First-principles data

N(CH$_{3}$)$_{2}$/IrAl(110) with mixed Al/Ir termination | rev-vdW-DF2 (remark: this method missed its lab check) | ΔE$_{f}$ (vs. CH$_{4}$(g), NH$_{3}$(g), H$_{2}$(g)) 1.36 eV
a-InGaZnO$_{4}$ cooled at a rate of 3 × 10¹² K/s, Ga atom (bonded to 4 O; 3.58 Å from the defect) at interstitial H (charge -1; as H on metal; nearest metals In at 1.8 Å, Zn at 1.9 Å, Zn at 2.1 Å, Zn at 2.3 Å and In at 3.2 Å) | HSE06 on r2SCAN geometries (remark: such values missed their lab check; a learned potential made the glass; usually not the lowest form at this charge; includes a lasting rearrangement of the glass) | gallium-71 quadrupolar coupling C_Q 17.7 MHz
the gas-phase dissociative ionization e⁻ + Mo(CO)(N2) → Mo(CO)⁺ + N2 + 2 e⁻ | ωB97M-V//ωB97X-D3(BJ) (remark: not checked against measurements; a ground state's spin is unsure) | 0 K thermochemical threshold energy 6.80 eV
amorphous SiO$_{2}$ capacitor with Mo(110) electrodes and 1.8 excess O atoms per nm², O atom (bonded to 1 Si at 1.64 Å and 2 Mo at 2.15 to 2.16 Å; 1.6 Å into the amorphous SiO2 from the electrode's outer plane) in a stack | r2SCAN ΔSCF (remark: atoms' shifts narrowly missed their lab check; one small model of the interface; the stack has a lower, rebuilt form; the shift's zero is unsure by a few tenths of an eV) | ΔBE(O 1s) vs. the mean in amorphous SiO$_{2}$ at 3–5.5 Å from the metal -1.27 eV
β-Si$_{3}$N$_{4}$ (0001) facet functionalized with NH$_{2}$ at 6.0/nm² and NH at 6.0/nm², Zr atom (bonded to 4 Cl, and to N of the surface) of intact adsorbed ZrCl4, adsorbate coverage of 0.67 per nm² | r2SCAN on r2SCAN+rVV10 geometries (remark: less sure, as electrons probably drifted into a level that the hole pulls down) | final-state Bader charge of Zr, including the core-hole charge 2.28 e | adsorbate's uptake of Bader electrons in response to core ionisation (overstates the charge transfer) 0.35
CCCCC/CoAl(110) with mixed Al/Co termination | rev-vdW-DF2 | net Bader charge of the adsorbate -2.44 e | ΔΦ upon adsorption (1 adsorbate per 0.91 nm²) 0.11 eV | ω$_{max}$ of the adsorbate (harmonic) 1623 cm^-1
the gas-phase dissociation BF3(NCMe)⁻ → BF2(NCMe)⁻ + F, NCMe: acetonitrile | ωB97M-V//ωB97X-D3(BJ) (remark: not checked against measurements) | energy of dissociation at 0 K 5.45 eV
Si0.5Ge0.5(100)-(2×1), with one H on each dimer atom, reaction Si-H* + MoO2Cl2 → Si-MoO2Cl* + HCl (ligand exchange on a hydrogen-ended surface), 1.22 nm² cell | HSE06-D3(BJ)//r2SCAN+rVV10 with a CCSD(T) cluster correction (remark: not checked against measurements; one random arrangement of the alloy) | E$_{des}$ of the gaseous product 0.27 eV
MoSi$_{2}$ in I4/mmm, randomly placed P atoms on Si sites, 12.2 defects per 100 lattice sites, i.e. 18% of the Si sublattice | DFT (PBEsol) | typical P–P nearest-neighbor distance 2.70 Å | typical interatomic distance from phosphorus to the closest molybdenum atom 2.55 Å | typical interatomic distance from phosphorus to the closest silicon atom 2.60 Å | typical Mo–Mo nearest-neighbor distance 3.15 Å | typical interatomic distance from molybdenum to the closest silicon atom 2.59 Å | typical Si–Si nearest-neighbor distance 2.58 Å
AlN(10$\bar{1}$0) (clean surface), surface Al atom (bonded to 3 N, and to Br of the adsorbate; 0.1 Å above the adsorbate-free surface's top heavy atom) beside reacted HBr (split into Br (on Al) and H (on N)), adsorbate coverage of 1.08 per nm² | HSE06 ΔSCF on r2SCAN+rVV10 geometries (remark: its lab check passed, but had no case like this; other products may be lower) | Al 2p3/2 binding energy shift relative to the substrate peak 0.81 eV
a-Al$_{2}$O$_{3}$ slab with 7.2 surface OH per nm², reaction O-H* + MoCl5 → O-MoCl4* + HCl at a full inhibitor layer of methanesulfonic acid (bound by MeSO3H + OH* → CH3SO3* + H2O; 3.6 per nm²), surface cell area 1.11 nm² | rev-vdW-DF2//r2SCAN+rVV10 (remark: not checked against measurements; a surface atom is drawn up, over an unknown barrier; an unconfirmed saddle; one patch of a glass that a learned potential made; other bonds change too; the slab has a lower form) | transition-state level, with the zero of energy at the separated reactants 0.93 eV | energy barrier with respect to the adsorbed state 1.79 eV | E$_{TS}$(inhibited) − E$_{TS}$(uninhibited), each at its best site 1.94 eV
CH$_{3}$CH$_{2}$CH$_{2}$CH$_{3}$* → CH$_{3}$CH$_{2}$CH$_{2}$CH$_{2}$* + H* on the Al-terminated RuAl(100) surface | harmonic transition-state theory on rev-vdW-DF2 (remark: this method missed its lab check on barriers) | log10 of the forward rate constant in s⁻¹ at 200 °C -2.1 | log10 of the forward rate constant in s⁻¹ at 300 °C 0.3 | log10 of the forward rate constant in s⁻¹ at 400 °C 2.0 | log10 of the reverse rate coefficient in s⁻¹ per surface site at 300 °C, for unit coverages of the reacting species 1.0 | log10 of the reaction probability per incident gas molecule at 300 °C -12.1
the reaction CCO* → CO* + C* on Ru(0001) | optB88-vdW//rev-vdW-DF2 (remark: the same calculation in rev-vdW-DF2 missed its lab check) | reaction barrier measured from the adsorbed reactant 0.43 eV
calcium-doped ZrO$_{2}$ in the polar Pca2_1 phase, Ca on 3.12% of cation sites with compensating V_O on 1.56% of O sites, film orientation (001), biaxial strain +3%, one Zr$_{31}$CaO$_{63}$ SQS, switching path: uniform, via tetragonal | r2SCAN+rVV10 (remark: not checked against measurements; the tetragonal structure is no minimum here, so the path may pass by others) | energy difference between the reversed and initial states at fixed dopant positions 8.5 meV per formula unit | switched charge density along c divided by two (P$_{s}$) 36.2 μC cm⁻²
D022 TaNi$_{3}$ | r2SCAN with spin–orbit coupling (remark: not checked against measurements) | ρ₀λ product along a (constant mean free path approximation) 12.7 ×10⁻¹⁶ Ω m² | resistivity–mean free path product for transport along c, constant-λ approximation 15.1 ×10⁻¹⁶ Ω m² | directionally averaged resistivity–mean free path product, constant-λ approximation 13.4 ×10⁻¹⁶ Ω m²
Si(100)-(2×1):H, one H per surface dimer atom, reaction Si-H* + ZrCl4 → Si-ZrCl3* + HCl (ligand exchange on a hydrogen-ended surface), 1.18 nm² supercell | HSE06-D3(BJ)//r2SCAN+rVV10 (remark: not checked against measurements) | activation energy with respect to the adsorbed reactant 1.57 eV | ΔE‡ measured from the infinitely separated reactants 0.87 eV | energy barrier of the reverse surface reaction, from adsorbed products 0.21 eV | overall kinetic barrier for reaction and desorption (largest cumulative climb between any state and a later one) 1.78 eV
cubic Y$_{2}$O$_{3}$ in Ia$\bar{3}$, $\mathrm{N_{i}}$ | r2SCAN meta-GGA (remark: the guest may have taken a host atom's site) | nitrogen Bader net charge at a total defect charge of -3 -1.87 e
In-Ga-Zn oxide (amorphous, 2:3:1 metal atomic ratio), Ga atom (bonded to 4 O; 3.71 Å from the defect) at interstitial H (charge +1; as a hydroxyl; nearest metals Ga at 2.6 Å, In at 2.6 Å, Ga at 2.7 Å, In at 2.8 Å and In at 3.0 Å) | HSE06 on r2SCAN geometries (remark: such values missed their lab check; a learned potential made the glass) | gallium-71 quadrupolar coupling C_Q 11.1 MHz
single Bi adatom on suspended graphene containing a divacancy with its 4 edge atoms alternately replaced by N and O | RPBE on r2SCAN+rVV10 geometries (remark: the same calculation in r2SCAN+rVV10 missed its lab check; may not be converged; the highest hop lies on one face, not in the crossing) | transition-state energy relative to the isolated atom, for passage through the sheet 1.66 eV | saddle-point energy for permeation through the sheet, relative to an adatom on the pristine sheet 1.55 eV
WI$_{3}$ on Si-terminated tetragonal WSi$_{2}$(112) | optB88-vdW//rev-vdW-DF2 (remark: the same calculation in rev-vdW-DF2 missed its lab check) | E$_{ad}$ (negative = bound) -5.88 eV | formation energy (reference species: W(s), HI(g), H$_{2}$(g)) -4.28 eV
gas-phase reaction SiMe3(NC4H8) + HF → SiMe3F + pyrrolidine, NC4H8: pyrrolidino | transition-state theory on r2SCAN-D4//PBE0-D3(BJ) (remark: not checked against measurements; the barrier from the reactants' complex may be much higher) | log10 of the rate per molecule in s⁻¹ at a co-reactant partial pressure of 100 Pa and 200 °C 1.9 | log10 of the rate per molecule in s⁻¹ at a co-reactant partial pressure of 100 Pa and 300 °C 1.9 | log10 of the rate per molecule in s⁻¹ at a co-reactant partial pressure of 100 Pa and 400 °C 1.9
bare Co(0001) slab, MoCl5 adsorbed on a full inhibitor layer of bis(dimethylamino)dimethylsilane (bound by SiMe2(NMe2)2 → SiC6H17N2* + ½ H2; 0.7 per nm²), surface cell area 1.47 nm² | transition-state theory on r2SCAN+rVV10 (remark: not checked against measurements; the inhibitors move aside, over an unknown barrier; with estimated vibrations) | molecular desorption activation energy from the local Arrhenius slope at 400 °C 4.68 eV | lg(A/s⁻¹) for desorption of the undissociated molecule, T = 400 °C 17.9 | common logarithm of k$_{des}$ in s⁻¹ for the molecularly adsorbed species leaving intact at 250 °C -27.2 | common logarithm of k$_{des}$ in s⁻¹ for the molecularly adsorbed species leaving intact at 400 °C -17.1 | common logarithm of k$_{des}$ in s⁻¹ for the molecularly adsorbed species leaving intact at 550 °C -10.7
second intermediate in the aqueous cleavage of the Si-As bond of Si(OH)3-AsH2 (a cluster model of arsenic-doped silicon) by OH⁻, 3 further explicit waters, etchant at 1 mol/L, associative path; at this point: with the bond broken and a new group on the center | B3LYP-D4/C-PCM | internuclear distance of the scissile Si–As bond to the leaving group 3.975 Å
LaSi$_{2}$ in I4$_{1}$/amd, $\mathrm{O_{i}}$ | LAK + defect scattering theory (remark: not checked against measurements) | direction-averaged residual resistivity per atomic percent in the dilute limit 14.6 μΩ cm per at.%
H$_{2}$SO$_{4}$-induced splitting of the Si–N bond in a water-solvated silicon nitride cluster (Si(NHSiH$_{3}$)$_{2}$(OH)-NHSiH$_{3}$), 3 more waters included explicitly, 1 mol dm⁻³ etchant with its components already associated, proceeds associatively | PBE0-D3(BJ)/SMD//B3LYP-D4 (remark: this method missed its lab check; ωB97M-V's Si-N barriers are far below those from measured etch rates) | Gibbs free energy barrier at 25 °C (largest rise from the reactants or any preceding minimum) 27.6 kJ/mol | log10 k (Eyring, per bond, k in s⁻¹, 25 °C, 1 M preassociated etchant) 8.0
In-Ga-Zn oxide (amorphous, 3:1:1 metal atomic ratio), In atom (bonded to 5 O at 2.05 to 2.19 Å), undefected host, quenched structure no. 4 | HSE06 on r2SCAN geometries (remark: such values missed their lab check, which had only other elements; a learned potential made the glass) | ¹¹⁵In quadrupolar coupling constant C_Q 345 MHz
AlN (wurtzite), Hf content 12.5% of cation sites, compensating cation vacancies 4.17% of cation sites, zero stress, one Al$_{40}$Hf$_{6}$N$_{48}$ special quasirandom structure (SQS), single-domain | r2SCAN meta-GGA (remark: not checked against measurements) | stress-form piezoelectric constant (e33) 2.30 C/m2 | stress-form piezoelectric constant (e31) -0.56 C/m2 | stress-form piezoelectric constant (e15) -0.23 C/m2 | effective e$_{31}$ of a clamped film -1.54 C/m2
biaxially strained (+1.5%) clean Si(001)-(2×1), reaction As (second layer) + Si (top layer) → As (top layer) + Si (second layer) (direct exchange between the top two layers; the two bonded atoms swap places directly, with no adatom or vacancy to help), 2.44 nm² supercell | RPBE//r2SCAN+rVV10 (remark: not checked against measurements; a bare dimer is flat rather than buckled in some state; on this stretched face a flat dimer may be lower) | energy of reaction -0.68 eV
Ti(NH)Br$_{4}$* → TiBr$_{4}$* + NH* on N/Ti-terminated TiN(100) | harmonic transition-state theory on optB88-vdW//rev-vdW-DF2 (remark: the same calculation in rev-vdW-DF2 missed its lab check on barriers) | log10 of the forward rate constant in s⁻¹ at 200 °C -9.8 | log10 of the forward rate constant in s⁻¹ at 300 °C -5.8 | log10 of the forward rate constant in s⁻¹ at 400 °C -3.1 | log10 of the reverse rate coefficient in s⁻¹ per surface site at 300 °C, for unit coverages of the reacting species -3.3
bare (010) surface of NiSi (space group Pnma, b < a and b < c), surface Si atom (bonded to 4 Ni and Si, and to C of the adsorbate; level with the adsorbate-free surface's top heavy atom) beside intact adsorbed acetylacetone (enol), adsorbate coverage of 0.89 per nm² | RPBE ΔSCF on r2SCAN+rVV10 geometries (remark: its lab check passed, but had no case like this; the thin slab distorts; the surface is metastable, as it has a lower form) | Fermi-referenced Si 2p3/2 XPS binding energy calibrated to a single measured peak 99.48 eV | Si 2p3/2 binding energy shift relative to the substrate peak -0.20 eV
P on S's site in free-standing monolayer 1T-PtS2 | r2SCAN+rVV10 | charge state with the lowest formation energy at midgap E$_{F}$ 0.00 e
Ti-site Cu in amorphous Ti$_{47}$N$_{33}$O$_{20}$, mean across local environments, one per site | r2SCAN meta-GGA (remark: not checked against measurements; a learned potential made the glass; only 2 sites gave a value; sites were chosen for an easy hop of the host's atom) | solute–vacancy binding energy for an adjacent Ti vacancy (positive = attraction) 0.07 eV